Simulation summary

r²SCAN with HSE06 band edges predicts that orthorhombic Br3 Li6 N1 (space group Ibca) has a Fermi-level limit for hole doping measured upward from the top of the valence band of 1.85 eV and a depth of the n-type pinning level below E<sub>C</sub> of -0.32 eV.
r²SCAN+rVV10 with HSE06 band edges predicts that tetragonal Ag1 Cu2 Nb1 Se4 (space group P-42m) (remark: only lower bounds) has a Fermi-level limit for hole doping measured upward from the top of the valence band of 0.02 eV and a depth of the n-type pinning level below E<sub>C</sub> of 0.64 eV.
r²SCAN+rVV10 with HSE06 band edges predicts that orthorhombic Al2 Ca5 Sb6 (space group Pbam) has a Fermi-level limit for hole doping measured upward from the top of the valence band of -0.55 eV and a depth of the n-type pinning level below E<sub>C</sub> of -0.39 eV.
r²SCAN+rVV10 with HSE06 band edges gives tetragonal ordered Hg<sub>0.25</sub>Cd<sub>0.75</sub>Te (space group I-42m) a Fermi-level limit for hole doping measured upward from the top of the valence band of -0.22 eV and a depth of the n-type pinning level below E<sub>C</sub> of -0.13 eV.
r²SCAN+rVV10 with HSE06 band edges gives orthorhombic Ba1 Cu1 Se3 Y1 (space group Cmcm) a Fermi-level limit for hole doping measured upward from the top of the valence band of -0.50 eV and a depth of the n-type pinning level below E<sub>C</sub> of 0.45 eV.
r²SCAN with HSE06 band edges gives cubic Be2 C1 (space group Fm-3m) a Fermi-level limit for hole doping measured upward from the top of the valence band of -0.83 eV and a depth of the n-type pinning level below E<sub>C</sub> of 0.34 eV.
r²SCAN with HSE06 band edges predicts that Cu2P7 (space group C2/m) has a Fermi-level limit for hole doping measured upward from the top of the valence band of -0.46 eV and a depth of the n-type pinning level below E<sub>C</sub> of -0.13 eV.
r²SCAN with HSE06 band edges gives Ga2GeO5 (space group Cmcm) a Fermi-level limit for hole doping measured upward from the top of the valence band of 2.31 eV and a depth of the n-type pinning level below E<sub>C</sub> of 0.68 eV.